Simulation summary

## Heusler TiCo2Sn [Fm-3m]
r²SCAN results
net magnetization: 0.50 μ_B/atom
expt.: saturation moment per atom = 0.5 μB (low temperature compared to Tc, SQUID magnetometry)

## Te2Se, sheet
mTASK results
remark: doubtful
electron affinity: 4.36 eV